At the SevenNet-l3i5 (machine-learned potential) level, ScTiO [P4/nmm] (remark: doubtful: it relaxed to a cell whose proportions differ from the given one's by over 8%) shows a ΔEf of -1.9 eV per atom.
At the PBEsol level, zinc telluride [No. 21] shows a threshold energy for strong absorption (10 per micrometer) of 2.131 eV, a reflectivity at 589 nm of 43.68 %, a real refractive index (589 nm) of 4.859, an extinction coefficient at 589 nm of 0.431, a real refractive index (193 nm) of 1.044 and an extinction coefficient at 193 nm of 2.250. In experiments on ZnTe (cubic (-43m), F-43m), the refractive index is 2.91 (at 700 nm).
According to r2SCAN, the neutral Y vacancy (14-fold site) in Y₅Ga₂Sn [No. 69] (32-atom cell) has a density of states N(E) averaged over approximately EF ± 0.4 eV of 0.797 states/eV per atom.
At the r²SCAN+D3(BJ) level, a sheet of ordered MgBr₀.₅I₁.₅ [No. 6] (2 layers) shows a computed bandgap energy of 4.3 eV.
According to PBEsol, a neutral Al vacancy (site 5 of 7) in Al7P3As4 [R3m] (42-atom cell) (remark: doubtful: the moment doesn't fit the electron count, so bands are partly filled on this k-mesh) has a total magnetic moment per cell of 1.198 μ_B and a maximum site-projected spin moment of 0.184 μ_B.
According to PBEsol, the (110) surface plane of Fe₃Co₃Ni [No. 107] (3.5 Å film) has a vacuum work function of 4.7 eV.
At the r2SCAN level, substitutional La on the Y site (next to 6 Zn) in YZnSn [No. 194] (1 in 12) shows a ΔE_sub of 0.0 eV.
According to optB88-vdW, ordered NbAs₀.₅P₀.₅ [No. 8] has a density of states N(E) averaged over approximately EF ± 0.4 eV of 0.316 states/eV per atom.
At the r2SCAN level, the (001) surface of YFeF6 [Fm-3m] (12.3 Å film) shows a surface energy of 0.6 J/m2.
According to r2SCAN, Zr₃Ni₄SiGe₃ [No. 44] has a ΔEf of -0.8 eV per atom.
According to BEEF-vdW, a neutral Nb-on-Rh antisite (site 2 of 2) in HfNbRh6 [P4/mmm] (32-atom cell, from the pure elements) (remark: doubtful: it includes the strain energy of another functional's geometry) has a formation energy E_f of 1.1 eV.
At the r2SCAN level, the (001) surface plane of CsTeSe₃ [No. 14] (13.1 Å film) shows an ionization potential of 3.9 eV.
According to r2SCAN, a neutral Co vacancy (site 2 of 5) in Fe5Co5PtNi [Imm2] (24-atom cell, from the pure elements) has a formation energy E_f of 1.6 eV.
According to N12, substitutional Si on the Ge site (site 1 of 2) in germanium disulfide [No. 43] (1 in 12) (remark: doubtful: it includes the strain energy of another functional's geometry) has a ΔE_sub of -0.9 eV.
According to PBEsol, substitutional Zr on the W site in WZnAl₂ [No. 119] (1 in 9) has a density of states N(E) averaged over approximately EF ± 0.4 eV of 0.259 states/eV per atom.
At the MACE-MPA-0 (machine-learned potential) level, substitutional Ca on the Sr site in SrMg₄Ge₃ [No. 123] (1 in 4) shows a ΔE_sub of 0.3 eV.
According to PBEsol, Fe3AlGe [R-3m] has a C13 of 73.18 GPa, a C33 of 288.4 GPa, a C44 of 60.15 GPa, a maximum site-projected spin moment of 1.716 μ_B, a ν_VRH of 0.299 and a polycrystalline longitudinal elastic wave velocity vl of 6.130 km/s.
According to r2SCAN, YPd3Au4 [Immm] has a ΔEf of -0.5 eV per atom.
According to HSE12s, Zn substituting for Cd in Cs2CdNiF6 [Fm-3m] (1 in 4) (remark: not the ground state) has a computed maximum gap around the Fermi energy of 6.438 eV, a computed gap between the highest occupied and lowest unoccupied levels of 6.438 eV, a total magnetic moment per cell of 8 μ_B and a maximum site-projected spin moment of 1.834 μ_B.
According to PBEsol, Y2Pd6Sb3 [P-62m] (remark: without LO-TO splitting) has a highest Γ-point phonon frequency of 235 cm-1.
At the HSE06 level, MgAg₂MnO₄ [No. 10] shows a computed maximum gap around the Fermi energy of 1.370 eV, a computed gap between the highest occupied and lowest unoccupied levels of 1.370 eV and a maximum site-projected spin moment of 3.044 μ_B.
At the HSEsol level, the (001) surface plane of Ca₂MgO₃ [No. 71] (19.5 Å film) (remark: doubtful: it includes the strain energy of another functional's geometry) shows a surface energy of 1.6 J/m2.
According to rMS-RPBEl, substitutional As on the Si site (5-fold site) in YIrSi₃ [No. 107] (1 in 15) has a density of states N(E) averaged over approximately EF ± 0.4 eV of 0.297 states/eV per atom.
At the LDA level, W₂TiMoS₈ [No. 25] shows a density of states N(E) averaged over approximately EF ± 0.4 eV of 0.294 states/eV per atom.